When W incorporated on the B sublattice (WB) in Al7BN8 (Cm) (an ordered alloy) is calculated with r2SCAN meta-GGA, the d_min(W–N), q = +3 is 1.88 Å, the off-centre displacement of the W atom at charge +3 is 0.14 Å, the d_min(W–N), q = +2 is 1.91 Å, the off-centre displacement of the W atom at charge +2 is 0.22 Å, the d_min(W–N), q = +1 is 1.99 Å and the off-centre displacement of the W atom at charge +1 is 0.28 Å.